Computed values

AuCaCuGeS4 [C2]
functional: PBEsol
average nearest-neighbor distance at the 2-coordinate Cu site: 2.259 angstrom